Simulation summary

When Cr4GaAlC2 (P-6m2) (+0.5% biaxial strain in the (0001) plane) is calculated with rSCAN, the DOS near E<sub>F</sub> (about ±0.2 eV) is 0.766 states/eV per atom.
We ran r²SCAN+rVV10 on Nb1 S1 Se1 (P-3m1) and found that its DOS near E<sub>F</sub> (about ±0.2 eV) is 0.852 states/eV per atom.
We ran PBE on Al1 In5 Ni3 (P3m1) and found that its DOS near E<sub>F</sub> (about ±0.2 eV) is 0.434 states/eV per atom.
When hexagonal close-packed Ru (+2% biaxial strain in the (0001) plane, other dimensions held) is calculated with r2SCAN, the DOS near E<sub>F</sub> (about ±0.2 eV) is 0.816 states/eV per atom and the average band velocity magnitude at E<sub>F</sub> is 6.472 10⁵ m/s.